First-principles data

compound  space group  system  theory  remark  surface energy γ [J m⁻²]  lab value
HfNbC<sub>2</sub> (11-20)  #166  9.7 Å film  DFT (PBE)  -  3.31  -
Ni2GeSi  P21  (100) surface, 13.7 Å film  DFT (r2SCAN)  -  0.57  -
rock-salt BaO (001)  #225  11.2 Å film  DFT (PBE)  doubtful: it includes the strain energy of another functional's geometry  0.27  -
LaCuSb<sub>2</sub> (100)  #129  6.5 Å film  DFT (PBEsol)  -  0.97  -
fcc Zr (111)  -  10.3 Å film  DFT (PBE)  -  1.52  Zr (α (hcp), P63/mmc): mean surface energy = 1.9 J/m²
GeSiO<sub>4</sub> (001)  #14  4.7 Å film  rigid-ion Morse (force field)  -  1.69  -
VNbO<sub>4</sub> (100)  #44  6.0 Å film  DFT (PBE)  -  0.40  -
fcc Ag (111)  -  7.0 Å film  SCC-DFTB (tight binding)  -  1.07  Ag (Fm-3m): mean surface energy = 1.13 J/m² (solid-vapor)
dhcp Al  P63/mmc  (0001) surface, 11.7 Å film  DFT (PBE)  -  0.84  Al (fcc, Fm-3m): mean surface energy = 1.169 J/m² (polycrystal, ultrasonic measurement)
Ga2AlN3  Immm  (010) surface, 4.2 Å film  PET-OMat-S (machine-learned potential)  -  0.91  -
Sn<sub>4</sub>C<sub>3</sub>Ge (11-20)  #160  5.7 Å film  DFT (PBE)  -  0.34  -
FeCoB  Ima2  (010) surface, 7.6 Å film  PET-OMat-S (machine-learned potential)  -  3.23  -
Ca2MgPtPd  Imm2  (100) surface, 6.5 Å film  SevenNet-l3i5 (machine-learned potential)  -  0.77  -
HgZn<sub>2</sub>Se<sub>3</sub> (100)  #44  8.2 Å film  Stillinger-Weber (force field)  -  0.78  -
TaSiAs (100)  #129  3.5 Å film  DFT (PBE)  -  1.47  -
PdNiGe<sub>2</sub> (010)  #26  12.0 Å film  BLYP  doubtful: it includes the strain energy of another functional's geometry  0.82  -
alpha-BeO (10-10)  -  11.7 Å film  PW91  doubtful: it includes the strain energy of another functional's geometry  1.38  -
CoAgCu3  Imm2  (010) surface, 7.2 Å film  revPBE  doubtful: it includes the strain energy of another functional's geometry  1.42  -
half-Heusler ZrNiSn  F-43m  (110) surface, 6.4 Å film  DFT (PBEsol)  -  2.08  -
Cd<sub>2</sub>ZnTe<sub>3</sub> (11-20)  #156  9.2 Å film  PET-MAD-S 1.6+D3(BJ) (machine-learned potential)  -  0.39  -
Pd3P  Pnma  (010) surface, 3.7 Å film  MACE-MPA-0 (machine-learned potential)  -  1.18  -
zinc-blende GaN (110)  -  14.6 Å film  WC  doubtful: it includes the strain energy of another functional's geometry  2.01  -
ZrCoH<sub>3</sub> (100)  #63  7.1 Å film  DFT (PBE)  -  1.72  -
MgGeO<sub>3</sub> (100)  #12  6.2 Å film  MACE-MPA-0 (machine-learned potential)  -  0.27  -